First-principles data

r²SCAN gives Ba₄Pt₃Au (Pmm2) a maximum ρλ over the transport axes of 48.3 ×10⁻¹⁶ Ω m².

HSE predicts that Rb₃LiPa₂Te₆ (C2/m) has a calculated direct band gap of 2.47 eV.